Compound	Space group	System	Theory	Remark	Result
ordered Hf₀.₅Zr₀.₅O₂	P4̄m2	[110] axis strained uniaxially by -1.6%	MACE-MPA-0 (machine-learned potential)	-	E_strain 3.903 meV per atom; applied uniaxial stress (σ > 0 for tension) -6.772 GPa
manganese platinum nickel nitride Mn₆PtNiN₂	P4/mmm	biaxially strained by -2.4% in the (001) plane	DFT (LDA)	-	electronic density of states near the Fermi level (within about 0.2 eV) 1.123 states/eV per atom; average of the two in-plane principal stresses (tension taken as positive) -20.66 GPa
ruthenium cobalt nickel silicide RuCo₂NiSi₈	P2/m	-3.6% biaxial strain in (100), no Poisson relaxation	DFT-PBEsol	-	electronic density of states near the Fermi level (within about 0.4 eV) 0.320 states/eV per atom
Tl4TiSnF12	P-3m1	-	DFT (LDA)	-	hole effective mass m_h* harmonically averaged over directions 1.435 m_e
WSSe	-	sheet	HSE06@PBE	-	calculated E_g (direct) 2.372 eV
ordered Zr₀.₇₅Ti₀.₂₅Si	Pm	[010] axis strained uniaxially by -2%	DFT-PBEsol	-	calculated band gap 0.0 eV
Co2Cu2InGa	P-6m2	-	DFT-PBE	-	atomic volume 14 Å³/atom
ordered Ta₀.₅Nb₀.₅Co₃	P4/mmm	-	DFT (LDA)	doubtful: it includes the strain energy of another functional's geometry	formation energy -0.3 eV/atom